LuAg7O12 [#204] was studied in SevenNet-l3i5 (machine-learned potential), where its E_form equals -0.31 eV/atom.
Ni2AuAl [F-43m] was studied in MACE-MPA-0 (machine-learned potential), where its E_form equals -0.26 eV/atom.
Li7Cu [Pmmm] was studied in r2SCAN meta-GGA, where its E_form equals 0.03 eV/atom.
Within MACE-MPA-0 (machine-learned potential), TiWCo5IrAl4 [#47] is found to have an E_form of -0.42 eV/atom.
Within BEEF-vdW, Mn3Pd4In [I4/mmm] (remark: not the ground state; doubtful: it relaxed to a cell whose proportions differ from the given one's by over 8%) is found to have an E_form of -0.32 eV/atom.
Within DFT (PBEsol), TiSn2O6 [#163] is found to have an E_form of -2.08 eV/atom.
LaRu2Ge [#63] was studied in vdW-DF-cx (remark: doubtful: it includes the strain energy of another functional's geometry), where its E_form equals -0.43 eV/atom.
Within PET-MAD-S 1.6 (machine-learned potential), Cs3Cu2Cl3IBr [#119] is found to have an E_form of -1.47 eV/atom.
Within r2SCAN meta-GGA, Cs3ReO4 [#121] is found to have an E_form of -1.79 eV/atom.
Within SOGGA, Sr2Pt3LiSn4 [#115] is found to have an E_form of -0.74 eV/atom.
Within DFT-LDA, Ba2LuBiO6 [#148] (remark: doubtful: it includes the strain energy of another functional's geometry) is found to have an E_form of -2.77 eV/atom.
Within PET-OMat-S (machine-learned potential), PdAgZnIn [#216] is found to have an E_form of -0.25 eV/atom.
Cu2CdGeTe4 [I-4] was studied in DFT (PBEsol), where its E_form equals -0.12 eV/atom.
ZrHf2TaSi4 [#47] was studied in r2SCAN+rVV10 (remark: doubtful: it includes the strain energy of another functional's geometry), where its E_form equals -0.42 eV/atom.
PbCd3Se2S2 [#1] (ordered P1 structure with 68% unlike-atom pairs) was studied in r2SCAN meta-GGA (remark: doubtful: it includes the strain energy of another functional's geometry), where its E_form equals -0.67 eV/atom.
Hf3Fe4Ga [R-3m] was studied in HSE06 hybrid DFT, where its E_form equals 0.16 eV/atom.
PdPbCl6 [#166] was studied in MACE-MPA-0 (machine-learned potential) (remark: doubtful: it includes the strain energy of another functional's geometry), where its E_form equals -0.73 eV/atom.
Within PET-OMat-S (machine-learned potential), Hf3Si2 [P4/mbm] is found to have an E_form of -0.80 eV/atom.
PdGeSi [P4/nmm] was studied in DFT (PBEsol), where its E_form equals -0.20 eV/atom.
Within DFT (PBEsol), Ni2ZnSn4 [#166] is found to have an E_form of -0.21 eV/atom.
Within MS1, Ca2VO3 [#71] (remark: doubtful: it includes the strain energy of another functional's geometry) is found to have an E_form of -2.72 eV/atom.
Within r2SCAN-L, Co4Mn3Fe [Im-3m] (remark: doubtful: it includes the strain energy of another functional's geometry) is found to have an E_form of -0.13 eV/atom.
CuIn4 [Im-3m] was studied in MS0, where its E_form equals 0.03 eV/atom.
In5C3As [P63mc] was studied in SOGGA11, where its E_form equals 0.68 eV/atom.